Within SOGGA, Se_C (next to 4 Mo and 2 W) in orthorhombic MoWC2 (space group Imm2) (1 out of 16) is found to have a density of states within about 0.4 eV of the Fermi level of 0.188 states/eV per atom.
Neutral O_i in tetragonal Bi4BaO6Br2 (space group I4/mmm) (26 atoms/cell) was studied in r²SCAN, where its density of states within about 0.4 eV of the Fermi level equals 0.154 states/eV per atom.
orthorhombic Pd2MgAs (space group Pnma) was studied in HSE12, where its density of states within about 0.4 eV of the Fermi level equals 0.222 states/eV per atom.
Neutral V_Ga (4-fold site) in tetragonal Ga3AuBa2Ge4 (space group P-4m2) (30 atoms/cell) was studied in HSEsol, where its density of states within about 0.4 eV of the Fermi level equals 0.285 states/eV per atom.